r²SCAN gives Li2UGeSe4 (P2/m, #10) a mean electron effective mass of 5.60 m_e.

r²SCAN gives ZrCo4B4 (P42/n, #86) a mean Bader basin volume (Zr) of 11.9 Å³, a mean Bader basin volume (Co) of 10.0 Å³ and a mean Bader basin volume (B) of 7.8 Å³.